Simulation summary

Fm-3m Rb2Te(110) on Fm-3m RbBr(110)
functional: r2SCAN+rVV10
W_sep: 0.27 J m-2
minimum interfacial distance: 3.36 Å
potential step due to the interface dipole: 0.06 eV

C₄₉-TiSi₂/F-terminated diamond (111) stack
functional: r²SCAN
interface energy per unit area: -4.15 J m-2

PtSSe on ZrSeS
functional: r2SCAN+rVV10 with HSE06 band edges
CBO (PtSSe relative to ZrSeS): 0.928 eV

amorphous SiO₂/largely crystalline HfO₂ with an oxide layer whose cations are 75% Pm and 25% Sn
functional: r2SCAN with HSE06's opening
remark: a learned potential made the glass; 4f levels left out
calculated slab E_g: 4.164 eV

crystalline Mo₃Au/a-HfSiO₄ interface, with 2 interfacial O atoms per nm²
functional: r²SCAN
remark: a learned potential made the glass
electrode work function (WF) after interface cleavage: 4.861 eV
unrelaxed work of separation: 1.353 J m-2

LiPb (11-20) on LiPd (10-10)
functional: r2SCAN+rVV10
minimum interfacial distance: 2.68 Å
contact potential difference: -0.75 eV

ZrN/BAs (110) stack
functional: r²SCAN
interface energy per unit area: 1.59 J m-2

TiCr2 on BeTe(110)
functional: r2SCAN with HSE06 band edges
remark: this method failed its lab check
electron injection barrier: 1.27 eV
hole injection barrier: 1.14 eV

Na (110)/Ga₂O₃ (010) (β-gallia type) interface
functional: r2SCAN+rVV10
interfacial separation: 0.14 Å

Co(0001) on SiO2(100) (rutile structure)
functional: r2SCAN+rVV10 with HSE06 band edges
electron injection barrier: 3.81 eV

P212121 As2O5(100) on F-43m AlSb(100)
functional: r2SCAN+rVV10
W_sep: 2.48 J m-2
minimum interfacial distance: 1.78 Å
potential step due to the interface dipole: 1.05 eV

ScZn on AlGaN2(10-10)
functional: r²SCAN
interface energy per unit area: -0.98 J m-2

Cr(110) on Nb2O5(111) (B-type pentoxide structure)
functional: r2SCAN+rVV10 with HSE06 band edges
electron injection barrier: 0.38 eV

Pd in place of Ti at the interface of TiSi(101) on Si(001), 1.69×10¹⁴ per cm²
functional: r²SCAN
remark: another sort of site lies lower; a lone dopant may differ; an idealized interface; this method failed its lab check
energy of an interstitial in bulk Si relative to the main interface site: 0.81 eV
ΔE vs. main interface site (Si site, atomic layer 1 of Si): -0.93 eV
interfacial interstitial energy relative to the main interface site: -0.97 eV
energy of the Ti-site substitutional defect in the first atomic layer on the TiSi side, relative to the primary interface site: 0.11 eV
substitutional impurity energy on the titanium site in the second atomic plane of TiSi, referenced to the principal interface site: 0.00 eV
energy difference (Ti site in the 3rd atomic plane of TiSi minus main interface site): 0.00 eV

C in place of Ge or Si at the interface of C49-TiSi2(010) on Si0.5Ge0.5(001), 1.62×10¹⁴ per cm²
functional: r²SCAN
remark: another sort of site lies lower; a lone dopant may differ; an idealized interface; this method failed its lab check
segregation energy E_seg from the Si₀.₅Ge₀.₅ interior: -0.93 eV
segregation energy E_seg referenced to C49-TiSi₂ bulk (negative = favors interface): -0.75 eV
partition energy between C49-TiSi₂ and Si₀.₅Ge₀.₅ (E in C49-TiSi₂ minus E in Si₀.₅Ge₀.₅): -0.18 eV
dopant-induced shift of the electron Schottky barrier: -0.03 eV

CuGaTe₂ (110)/cubic CdS (110)
functional: r2SCAN+rVV10
remark: this method missed its lab check
CBO (CuGaTe₂ relative to CdS): 0.81 eV